Task: estimate the rev-vdW-DF2 result for the reaction COH* → OH* + C* on Ru(10-15) (remark: not checked against measurements).
Answer: surface reaction energy ΔE, each adsorbate in its own cell -0.94 eV